Simulation summary

r²SCAN+rVV10 shifted to the HSE06 gap predicts that monoclinic CrSbS₃ [P2₁/m, no. 11] has a refractive index at long wavelengths of 3.39, an electronic permittivity of 11.5, a refractive index at 589 nm of 3.67, a birefringence at long wavelengths of 0.524, a birefringence at 589 nm of 0.131 and an onset of direct absorption at 1 per μm of 1.15 eV.
r²SCAN+rVV10 shifted to the HSE06 gap predicts that monoclinic PuPbRb₂S₄ [P2/m, no. 10] has a refractive index at long wavelengths of 2.49, an electronic permittivity of 6.18, a refractive index at 589 nm of 2.45, a birefringence at long wavelengths of 0.381, a birefringence at 589 nm of 0.305 and an onset of direct absorption at 1 per μm of 1.39 eV.
r²SCAN shifted to the HSE06 gap predicts that cubic CaSrSi [F4̄3m, no. 216] has a refractive index at long wavelengths of 3.15, an electronic permittivity of 9.91, a refractive index at 589 nm of 3.28, an onset of direct absorption at 1 per μm of 0.92 eV, a calculated onset above band gap of 0.00 eV and an onset of direct absorption at 10 per μm of 1.38 eV.
r²SCAN+U+rVV10 shifted to the HSE06 gap gives triclinic NiHg₂Tl₂Cl₈ [P1̄, no. 2] a refractive index at long wavelengths of 2.00, an electronic permittivity of 4.00, a refractive index at 589 nm of 2.06, a birefringence at long wavelengths of 0.187, a birefringence at 589 nm of 0.207 and a Abbe number of 24.